Computed values

InNaS2 in R-3m, rhombohedral | evGW0 | calculated band gap: 3.52 eV [lab value: band gap 2.3 eV]
PdYSb in Pnma, orthorhombic | hybrid DFT (HSE06) | calculated band gap: 0.00 eV